At the DFT-r2SCAN level, NiPtRh [I4mm, #107] shows a computed band gap of 0.00 eV.